First-principles data

| crystal | symmetry | system | method | remark | result |
|---|---|---|---|---|---|
| ZnGa4As4S | R3m | Ga on Zn's site | HSE06 | further charges may be stable | E(+1/−1) - E_VBM 1.37 eV; E_CBM - E(+1/−1) 0.05 eV |
| Li3AlF6 | Pna21 | F vacancy, site 4a at 0.03 0.1 0.64 | r2SCAN with HSE06 band edges | - | E(+1/0) - E_VBM 7.52 eV; donor ionization energy (+1/0) 3.18 eV; acceptor ionization energy (0/−1) 8.44 eV; E_CBM - E(0/−1) 2.26 eV |
| beta-N4Si3 | P63/m | arsenic replacing silicon | r2SCAN with HSE06 band edges | further charges may be stable | E(+1/−1) - E_VBM 3.10 eV; E_CBM - E(+1/−1) 2.67 eV; E(−1/−3) - E_VBM 4.95 eV; E_CBM - E(−1/−3) 0.82 eV |
| AsBaCaMgP | Cmc21 | carbon replacing phosphorus | HSE06 | - | acceptor ionization energy (0/−1) 0.66 eV; E_CBM - E(0/−1) 0.65 eV |
| BiO6ScSr2 | P21/c | strontium-on-scandium antisite defect | r2SCAN with HSE06 band edges | further charges may be stable | acceptor ionization energy (0/−1) 1.04 eV; E_CBM - E(0/−1) 2.67 eV |
| Be3Te4Zn | P-43m | fluorine replacing tellurium | r2SCAN with HSE06 band edges | - | E(+1/−1) - E_VBM 1.37 eV; E_CBM - E(+1/−1) 1.35 eV |
| CdInPS | R3m | sulfur vacancy | HSE06 | - | E(+2/0) - E_VBM 0.77 eV; E_CBM - E(+2/0) 0.81 eV |
| Ag2SSe2Sn | Cmc21 | sulfur vacancy | DD-RSH-CAM | - | acceptor ionization energy (0/−1) 0.68 eV; E_CBM - E(0/−1) 0.39 eV; E(−1/−2) - E_VBM 1.00 eV; E_CBM - E(−1/−2) 0.06 eV |
| Cd4SeTe3 | P-43m | hydrogen at an interstitial site | r2SCAN+rVV10 with HSE06 band edges | - | E(+1/−1) - E_VBM 1.27 eV; E_CBM - E(+1/−1) 0.17 eV |
| AlN | P42/mnm | chromium replacing aluminum | HSE06 | - | E(+2/+1) - E_VBM 0.05 eV; E_CBM - E(+2/+1) 5.15 eV; E(+1/0) - E_VBM 2.43 eV; donor ionization energy (+1/0) 2.78 eV; acceptor ionization energy (0/−1) 3.70 eV; E_CBM - E(0/−1) 1.51 eV |
| AuGaS2 | Cc | sulfur vacancy, site 4a at 0.26 0.17 0.77 | r2SCAN with HSE06 band edges | further charges may be stable | acceptor ionization energy (0/−1) 1.48 eV; E_CBM - E(0/−1) 0.66 eV |
| Bi2O2Se3Sr2 | C2/m | hydrogen at an interstitial site | r2SCAN with HSE06 band edges | - | E(+1/−1) - E_VBM 1.28 eV; E_CBM - E(+1/−1) 0.41 eV |
| Ba2CaO6Pd3 | Fmmm | lanthanum replacing calcium | r2SCAN with HSE06 band edges | further charges may be stable | E(+1/0) - E_VBM 1.96 eV; donor ionization energy (+1/0) 1.10 eV |
| HfO4Zr | Pc | magnesium replacing hafnium next to tungsten replacing hafnium, an ordered alloy | HSE06 | some electrons of Mg_Hf–W_Hf(-5) may be the host's own; Mg_Hf–W_Hf(-5) may not be converged; some electrons of Mg_Hf–W_Hf(-6) may be the host's own; Mg_Hf–W_Hf(-6) may not be converged | E(−5/−6) - E_VBM 5.57 eV; E_CBM - E(−5/−6) 0.02 eV |
| CuGeLa3S7 | P63 | lanthanum-on-copper antisite defect | HSE06 | further charges may be stable | E(+2/0) - E_VBM 2.28 eV; E_CBM - E(+2/0) 0.43 eV |
| baddeleyite-type NNbO | P21/c | hydrogen at an interstitial site | DD-RSH-CAM | - | E(+1/0) - E_VBM 2.80 eV; donor ionization energy (+1/0) 0.02 eV |